Simulation summary

the Co2FePt(010) surface (C2/m, no. 12) (7.7 Å thick) was studied in PET-OMat-S (machine-learned potential), where its surface energy equals 2.2 J/m².

the Al2NiRh(110) surface (P4/mmm, no. 123) (4.2 Å thick) was studied in PET-OMat-S (machine-learned potential), where its surface energy equals 1.7 J/m².

the NbZr(001) surface (P21/m, no. 11) (5.7 Å thick) was studied in SevenNet-l3i5 (machine-learned potential), where its surface energy equals 1.5 J/m².

the tetragonal Si2Sr(110) surface (7.8 Å thick) was studied in r²SCAN+D4 (remark: doubtful: it includes the strain energy of another functional's geometry), where its surface energy equals 0.8 J/m².

the CoNa2O4Ru(010) surface (C2/m, no. 12) (7.6 Å thick) was studied in PBEsol (remark: doubtful: it includes the strain energy of another functional's geometry), where its surface energy equals 1.2 J/m².

The (010) surface of Na2LiRh3O6 (C2/m) (9.4 Å film) was studied in r2SCAN, where its surface energy equals 2.0 J/m².

Within PET-OMAD-S (machine-learned potential), the BiCuOTe(100) surface (P4/nmm, no. 129) (4.0 Å thick) is found to have a surface energy of 0.4 J/m².

the rock-salt SSc(110) surface (14.6 Å thick) was studied in r2SCAN (remark: doubtful: it includes the strain energy of another functional's geometry), where its surface energy equals 1.1 J/m².